First-principles data

zinc-blende AlP (space group F-43m) was studied in LDA, where its V/N equals 20.2 Å3/atom.
Within PBEsol, I substituting for Se (next to 2 Ti and 1 Zr) in a sheet of ZrTiSe2Te2 (25% I) is found to have an electronic density of states near the Fermi level (within about 0.4 eV) of 0.459 states/eV per atom.
An indium atom occupying a tin lattice site (InSn) in Na$_{6}$Sn$_{2}$S$_{7}$ (space group C2/c) (1 out of 4) was studied in PBE, where its maximum site-projected spin moment equals 0.166 Bohr magnetons.
Within PBE+D3(BJ), InAl$_{2}$Ga$_{3}$N$_{6}$ (space group Cm) is found to have a V/N of 11.9 Å3/atom.